{"compound": "Ni impurity at the Σ9 (114)[1-10] symmetric tilt grain boundary in face-centered cubic Rh", "system": "solute coverage of one atom per 1.23 nm²", "method": "DFT (PBEsol)", "remark": "the same calculation in r2SCAN missed its lab check", "segregation energy from a substitutional site in bulk Rh (negative if bound) (most stable site) [eV]": -0.26}